First-principles data

We ran r2SCAN+D4 on CdB<sub>2</sub> (P6/mmm) and found that its average DOS within approximately ±0.4 eV of the Fermi level is 0.219 states/eV per atom.
When Ca3YLu2Ni6 (Cmmm) is calculated with HSE12, the average DOS within approximately ±0.4 eV of the Fermi level is 0.420 states/eV per atom.
We ran v2-sregTM on CoS (F-43m) and found that its average DOS within approximately ±0.4 eV of the Fermi level is 1.063 states/eV per atom.
When Au<sub>2</sub>PtPdCa<sub>4</sub>P<sub>4</sub> (Imm2) is calculated with LDA (remark: doubtful), the average DOS within approximately ±0.4 eV of the Fermi level is 0.301 states/eV per atom.
When AlHgSc<sub>2</sub> (P4/mmm) is calculated with SOGGA, the average DOS within approximately ±0.4 eV of the Fermi level is 0.730 states/eV per atom.
When ordered Hf3Mo0.5W0.5Co2 (I4/mmm) (in the Al6MoWCo4 lattice) is calculated with vdW-DF-C09, the average DOS within approximately ±0.4 eV of the Fermi level is 0.820 states/eV per atom.
When Zn<sub>2</sub>TiGe (C2/m) is calculated with PBEsol, the average DOS within approximately ±0.4 eV of the Fermi level is 0.370 states/eV per atom and the max. Γ phonon freq. (computed cell) is 291.0 1/cm.
When Sr4Ir4AlSnSi2 (I4mm) is calculated with LAK, the average DOS within approximately ±0.4 eV of the Fermi level is 0.478 states/eV per atom.
When Ag3SbO4 (P-43n) (+1% uniaxial strain along [110]) is calculated with r2SCAN, the average DOS within approximately ±0.4 eV of the Fermi level is 0.381 states/eV per atom, the strain-induced change in total energy is 0.092 meV atom⁻¹ and the applied uniaxial stress (σ > 0 for tension) is 0.234 GPa.
When BiZrLa (P4/nmm) is calculated with HSE06, the average DOS within approximately ±0.4 eV of the Fermi level is 0.720 states/eV per atom.
When GaFe<sub>3</sub>Si<sub>2</sub> (P6/mmm) ((0001)-plane biaxial strain: +0.8%) is calculated with HSE06, the average DOS within approximately ±0.4 eV of the Fermi level is 0.288 states/eV per atom, the max. Γ phonon freq. (computed cell) is 427.7 1/cm, the largest atomic spin magnetic moment is 2.651 Bohr magnetons, the strain-induced change in total energy is 1.851 meV atom⁻¹ and the average in-plane normal stress (+ tensile, − compressive) is 2.427 GPa.
We ran r2SCAN on Sn<sub>3</sub>TaS<sub>5</sub>Se<sub>3</sub> (Pm) and found that its average DOS within approximately ±0.4 eV of the Fermi level is 0.159 states/eV per atom.
When Ag<sub>2</sub>BaGeSi (Fmm2) is calculated with r2SCAN, the average DOS within approximately ±0.4 eV of the Fermi level is 0.361 states/eV per atom and the max. Γ phonon freq. (computed cell) is 291.7 1/cm.
We ran HLE17 on CGe<sub>2</sub>Pb<sub>5</sub> (I-42m) and found that its average DOS within approximately ±0.4 eV of the Fermi level is 0.289 states/eV per atom.
When GeTe (P3m1) is calculated with vdW-DF3-opt2, the average DOS within approximately ±0.4 eV of the Fermi level is 0.140 states/eV per atom.
When GaAl<sub>2</sub>Zn<sub>3</sub>Ir<sub>6</sub> (Immm) (sheared by +1.2% between the [001] and [010] axes) is calculated with optB88-vdW, the average DOS within approximately ±0.4 eV of the Fermi level is 0.294 states/eV per atom.